Simulation summary

Compound & Space group & Theory & Result & measured \\
\hline
K2Ce(NO3)6 & P21/c, No. 14 & r2SCAN shifted to the HSE06 gap & refractive index (589 nm, 57° from c) 1.81; refractive index at 589 nm in a direction 25° from the a axis 1.85; index of refraction along b at a wavelength of 589 nm 1.87 & K2Ce(NO3)6 (phase not stated): refractive index 1.681 (at 589 nm, middle principal value) \\
FrZnCmS3 & Cmcm, No. 63 & r2SCAN+rVV10 shifted to the HSE06 gap & index of refraction along a at a wavelength of 589 nm 2.36; index of refraction along b at a wavelength of 589 nm 2.22; refractive index at 589 nm for light polarized along c 2.36 & - \\
KGa(SeO4)2 & C2/m, No. 12 & r2SCAN shifted to the HSE06 gap & refractive index n at 589 nm for polarisation normal to (100) 1.69; index of refraction along b at a wavelength of 589 nm 1.69; refractive index at 589 nm for light polarized along c 1.73 & - \\
LaBiO2S & P3m1, No. 156 & r2SCAN shifted to the HSE06 gap+SOC & refractive index at 589 nm (E ⊥ c) 2.76; refractive index at 589 nm for light polarized along c 2.81 & - \\
SrGe(BO3)2 & R-3 & r2SCAN shifted to the HSE06 gap & refractive index at 589 nm (E ⊥ c) 1.75; refractive index at 589 nm for light polarized along c 1.68 & - \\
RaZr(AsO4)2 & C2/m, No. 12 & r2SCAN shifted to the HSE06 gap & index of refraction along b at a wavelength of 589 nm 1.73; refractive index at 589 nm in a direction 18° from the a axis 1.74; refractive index (589 nm, 22° from c) 1.77 & - \\
Cs2CrRhS4 & C2/c, No. 15 & r2SCAN+rVV10 shifted to the HSE06 gap & refractive index (589 nm, 18° from c) 2.20; refractive index at 589 nm in a direction 46° from the a axis 2.41; real part of the refractive index at 589 nm with the electric field 8° off the b axis 3.89 & - \\
KIn2TiCl6 & P-1 & r2SCAN+U+rVV10 shifted to the HSE06 gap & refractive index at 589 nm in a direction 39° from the a axis 1.97; refractive index (589 nm, 6° from c) 2.01; real part of the refractive index at 589 nm with the electric field 23° off the b axis 2.03 & - \\
Li2TlSbCl6 & R-3, No. 148 & r2SCAN shifted to the HSE06 gap+SOC & refractive index at 589 nm (E ⊥ c) 2.03; refractive index at 589 nm for light polarized along c 2.06 & - \\
tetragonal KCrF3 & - & r2SCAN+U shifted to the HSE06 gap & refractive index at 589 nm (E ⊥ c) 1.64; refractive index at 589 nm for light polarized along c 1.49 & - \\
Rb2HgTe2 & Ibam, No. 72 & r2SCAN+rVV10 shifted to the HSE06 gap & index of refraction along a at a wavelength of 589 nm 2.56; index of refraction along b at a wavelength of 589 nm 2.62; refractive index at 589 nm for light polarized along c 2.75 & - \\
K2NaAlO3 & Cmme, No. 67 & r2SCAN shifted to the HSE06 gap & index of refraction along a at a wavelength of 589 nm 1.63; index of refraction along b at a wavelength of 589 nm 1.62; refractive index at 589 nm for light polarized along c 1.61 & - \\